Simulation summary

## barium gadolinium indium selenide Ba2GdInSe5 [Cmc21, no. 36]
revPBE results
remark: in its own antiferromagnetic order
net moment: 0.00 μB/atom

## Ca-Mg-Bi compound CaMg2Bi2 [P-3m1, no. 164]
MS2 results
lattice constant a: 4.750 Å
lattice constant c: 7.630 Å
experimental value: a = 4.73, c = 7.68 Å (Al2CaSi2 type, X-ray diffraction)